stannite Cu2ZnGeS4 (space group I-42m, #121), Te atom occupying a Zn lattice site, 1 out of 5 by DFT-HSE06 -> calculated largest energy gap near the Fermi level 1.584 eV, calculated E_LUMO − E_HOMO 1.584 eV; vs experiment: undoped Cu2ZnGeS4 (stannite, I-42m): band gap = 2.25 eV (300 K, direct)
awaruite (Ni3Fe), Sn atom occupying a Ni lattice site, 1 out of 24 by DFT-r2SCAN -> density of states N(E) averaged over approximately E_F ± 0.4 eV 0.686 states/eV per atom, spin polarisation of the electronic states near the Fermi level -58.10 %, net spin magnetic moment per cell 40.87 Bohr magnetons, largest on-site spin moment 3.231 Bohr magnetons
Pt4CuGa(100) slab (space group C2/m, #12), 22.0 Å thick by DFT-r2SCAN -> density of states N(E) averaged over approximately E_F ± 0.2 eV 0.560 states/eV per atom
TaIr5 (space group Cmmm), neutral Ir vacancy (site 2 of 3), 36-atom cell by DFT (LDA) -> density of states N(E) averaged over approximately E_F ± 0.4 eV 0.740 states/eV per atom
ZrSe2I2 (space group C2/m, #12), two-dimensional (2D) nanosheet, 3 monolayers by HSE06+D3 -> nearest-neighbor distance averaged over all atoms 2.649 Å, distance between the outermost atomic planes 18.68 Å, mean interlayer d-spacing 7.211 Å
Ga2AlP2As (space group Pmm2, #25), neutral O at an interstitial site, 24-atom simulation cell, with respect to the elemental phases by MACE-MPA-0 (machine-learned potential) -> defect formation enthalpy ΔH_f -1.40 eV
CaPdIn4 (space group P2_1/m, #11), neutral In monovacancy (next to 6 In), 24-atom simulation cell, with respect to the elemental phases by PET-MAD-S 1.6 (machine-learned potential) -> defect formation enthalpy ΔH_f 1.03 eV
ordered Al0.625In0.125Ga0.25Sb0.5As0.5 (space group P1, #1) by DFT-r2SCAN -> atomic volume 27.3 Å3/atom
Sc2InAlN4 (space group Cmmm), Mg substituting for Al, 1 in 6 by SCAN+rVV10 (remark: doubtful: it includes the strain energy of another functional's geometry) -> energy of substitution 1.35 eV
Ti3InN (space group Pm-3m, #221), Ca atom occupying an In lattice site, 1 out of 8 by DFT (LDA) (remark: doubtful: it includes the strain energy of another functional's geometry) -> energy of substitution 2.85 eV
ScGa3Al2N6 (space group R3, #146), C atom occupying a N lattice site (site 2 of 4), 1 out of 24 by MGGAC -> net spin magnetic moment per cell 0.998 Bohr magnetons, largest on-site spin moment 0.290 Bohr magnetons
Ni5Ge(100) slab (space group C2/m, #12), 3.7 Å thick by DFT-HSE06 -> calculated VBM–CBM gap 0.00 eV
NiAs-type NbS (space group P6_3/mmc, #194) by DFT-r2SCAN -> heat of formation -1.09 eV atom⁻¹
La5ScZn4, (110)-oriented slab, ~8 Å thick, outermost Zn replaced by Hg by DFT-r2SCAN -> calculated VBM–CBM gap 0.00 eV
Mg2NiBr6 (space group C2/m, #12), two-dimensional (2D) nanosheet, layer number N = 1 by LDA (VWN) -> largest on-site spin moment 1.359 Bohr magnetons
NbNi2(001) slab (space group I4/mmm, #139), 15.6 Å thick by r²SCAN+rVV10 (remark: doubtful: it includes the strain energy of another functional's geometry) -> γ_surf 2.88 J/m2